TASK on r2SCAN geometries gives α-Ga2O3 (R-3c) with Hf on 6.25% of the Ga sites (2.6×10²¹ cm⁻³) (periodic array of neutral dopants, at the undoped r2SCAN lattice, no spin-orbit coupling) (remark: not checked against measurements) a mean energy of the Hf d level in the conduction band (above the valence band edge) of 7.17 eV, a bottom of the Hf d level in the conduction band (above the valence band edge) of 6.91 eV, a top of the Hf d level in the conduction band (above the valence band edge) of 7.63 eV, a filling of the Hf d level in the conduction band of 0.0 % and a share on Hf of the Hf d level in the conduction band of 65 %.